First-principles data

PBEsol predicts that PdHgP4 (Pc) has a theoretical smallest direct gap of 0.574 eV.